## SrIrRhS$_{6}$ in P312
HSE06 hybrid DFT results
density of states within about 0.2 eV of the Fermi level: 0.331 states/eV per atom